r2SCAN+rVV10 run on α-cristobalite SiO₂(101) surface with 4.9 single silanol groups per nm², band of the bend of CH bonded to two C and Hf (the 6th highest in wavenumber of 6 such; 6 modes per cell) at the reacting site before the step O-Hf(C5H5)2Cl* + H2O → O-Hf(C5H5)2(OH)* + HCl (earlier: HfCp2Cl2 binds at O-H and loses Cl as HCl), computational cell 1.6 nm² in area (remark: such values missed their lab check in r2SCAN+rVV10) finished: ω_harm (lowest mode of the band) = 815 cm⁻¹, ν̃_harm of the band's highest-wavenumber component = 865 cm⁻¹